BLYP predicts that Na4AgCl5 (R-3m) has an electron effective mass of 0.45 m_e.
rVV10 predicts that V2CdBr6 (C2/m) (remark: not the ground state) has an electron effective mass of 0.37 m_e.
GAM gives NaLiPb2S3 (Cm) an electron effective mass of 0.45 m_e.
r²SCAN gives Ga6P5Sb (Cm) (remark: doubtful) an electron effective mass of 0.27 m_e.
PBEsol+D3(BJ) gives a 2D sheet of CdCl2 (R-3m) (1 layer) an electron effective mass of 1.34 m_e.
BEEF-vdW gives Na4Ag2SbBi (Amm2) an electron effective mass of 0.18 m_e.
r2SCAN+D3(BJ) gives NaH3O2 (Pbca) an electron effective mass of 0.50 m_e.
r²SCAN gives Ge6SnSe8 (R-3) an electron effective mass of 0.70 m_e.
r2SCAN+D4 gives a sheet of In3GaSe3S (Pm) (2 layers) an electron effective mass of 0.18 m_e.
PBEsol+D3 predicts that LiAuBr2 (R-3m) (remark: doubtful: it relaxed to a cell whose proportions differ from the given one's by over 8%) has an electron effective mass of 0.36 m_e.
BEEF-vdW gives BaAgCuSeS (C2/m) (remark: doubtful) an electron effective mass of 0.25 m_e.
GGA-PBEsol predicts that CsKScInO4 (P-1) has an electron effective mass of 0.34 m_e.
HISS predicts that Sn3S4Se2 (R3) has an electron effective mass of 0.41 m_e.
GGA-PBEsol predicts that GaNbO4 (Pnc2) (remark: doubtful) has an electron effective mass of 1.50 m_e.
GGA-PBEsol predicts that BeZn4S3Te2 (R3m) has an electron effective mass of 0.15 m_e.
HSE gives TiSi2C3 (Imm2) an electron effective mass of 0.36 m_e.